Simulation summary

Ni-Pt compound Ni3Pt2 (R-3m, no. 166); r2SCAN; optical absorption per unit volume of a small spherical particle in water between 400 and 700 nm 14 μm²/μm³; optical absorption per unit volume of a small spherical particle in water between 700 and 1350 nm 2.8 μm²/μm³